| compound | system | theory | remark | result |
|---|---|---|---|---|
| OH-terminated amorphous SiO2 (4.1 OH nm⁻²) | reaction OctPO3H2 → C8H18O3P* + H* (by O-H scission, opening one of the surface's Si-O bonds; OctPO3H2 = octylphosphonic acid), supercell area of 2.90 nm² | r2SCAN+rVV10 | this method missed its lab check on barriers; a lower path may exist; one patch of a glass that a learned potential made; the slab has a lower form | activation barrier (from the adsorbed state) 0.66 eV; transition-state energy (relative to the separated reactants) -1.13 eV |
| otherwise clean Si(111)-(2×2) with adatoms | reaction Cl* + H* → HCl(g) (recombinative desorption) at an adatom and the nearest rest atom (Si-Cl and Si-H), surface supercell of 1.54 nm² | r2SCAN+rVV10 | this method missed its lab check on barriers; no saddle was found | activation barrier 2.68 eV |